## SiH3 adsorbed on Co/Si-terminated CoSi(100) precovered with 1.9 (EtCp) per nm², 1.56 nm² cell
r2SCAN+rVV10//rev-vdW-DF2 results
remark: the same calculation in rev-vdW-DF2 missed its lab check on clean surfaces; the slab's lower magnetic state isn't used; the clean surface's cell may differ in width
shift in adsorption energy vs. the clean surface (positive if weaker): -0.07 eV

## CH₃OH on (211)-oriented rhodium with a preadsorbed MeCp density of 1.7 × 10¹⁴ cm⁻², 1.78 nm² surface supercell
RPBE//rev-vdW-DF2 results
remark: the same calculation in rev-vdW-DF2 missed its lab check on clean surfaces; the layer has a lower arrangement that the search missed; the clean surface's cell may differ in width
shift in adsorption energy vs. the clean surface (positive if weaker): 0.09 eV

## Al(C2H5)3 adsorbed on Al-terminated γ-TiAl(110) precovered with 8.8 Cl per nm², 1.37 nm² cell
optB88-vdW//rev-vdW-DF2 results
remark: the same calculation in rev-vdW-DF2 missed its lab check on clean surfaces; the surface itself rearranges; the layer rearranges into a lower form than its reference; an adsorbed state may be short-lived; it may split as it lands; the search may have missed a lower arrangement of the layer; may include a further rebuilding of the surface; the layer is metastable; it binds differently on the clean surface
shift in adsorption energy vs. the clean surface (positive if weaker): 0.27 eV

## MoO₂Br₂ on Si-terminated tetragonal MoSi₂(112) with 5.6 preadsorbed I atoms per nm², 1.24 nm² surface supercell
r2SCAN+rVV10//rev-vdW-DF2 results
remark: the same calculation in rev-vdW-DF2 missed its lab check on clean surfaces; the surface itself rearranges; the layer rearranges into a higher form than its reference, and a lower one may exist; an adsorbed state may be short-lived; the search may have missed a lower arrangement of the layer
shift in adsorption energy vs. the clean surface (positive if weaker): 0.64 eV

## C₂H₅/Ir(111) with 1.9 EtCp nm⁻² preadsorbed, 1.61 nm² surface supercell
RPBE//rev-vdW-DF2 results
remark: the same calculation in rev-vdW-DF2 missed its lab check on clean surfaces; the clean surface's cell may differ in width
shift in adsorption energy vs. the clean surface (positive if weaker): -0.05 eV

## Mo((CH3)3CN)2(N(CH3)2)2 adsorbed on Mo(321) precovered with 16.2 B per nm², 1.67 nm² surface supercell
rev-vdW-DF2 results
remark: this method missed its lab check on clean surfaces; an adsorbed state may be short-lived; the clean surface was searched harder than the layer
shift in adsorption energy vs. the clean surface (positive if weaker): 0.40 eV

## MoCl4 adsorbed on Si-terminated Mo3Si(110) precovered with 7.4 Cl per nm², 1.35 nm² cell
optB88-vdW//rev-vdW-DF2 results
remark: the same calculation in rev-vdW-DF2 missed its lab check on clean surfaces; the layer rearranges into a higher form than its reference, and a lower one may exist; it may split as it lands
shift in adsorption energy vs. the clean surface (positive if weaker): 2.75 eV

## Ni(dmap)2 adsorbed on Al/Ni-terminated NiAl(110) precovered with 21.9 Ni per nm², 1.64 nm² cell, dmap: 1-dimethylamino-2-propoxide
rev-vdW-DF2 results
remark: this method missed its lab check on clean surfaces; it binds differently on the clean surface
shift in adsorption energy vs. the clean surface (positive if weaker): -0.75 eV